Calculations on an unsupported nanowire of diameter 1.97 nm with its axis along [111], made of cubic tantalum (Im3̄m) (alternative magnetic configuration, 48 atoms per period, site moments of up to 0.2 μ_B totaling 0.01 μ_B) with DFT (r2SCAN) (remark: its moments are unsure) yield an E − E(nonmagnetic) per 48-atom cell of -0.018 eV.